{"formula": "CaBiO3", "sg": "R3", "case": "at 15 GPa", "xc": "PBEsol", "lowest optical-branch frequency at the BZ center (negative for an imaginary mode) [cm^-1]": 120.2, "mean high-frequency relative permittivity": 5.345, "directionally averaged long-wavelength refractive index": 2.312, "birefringence (ne − no)": -0.047}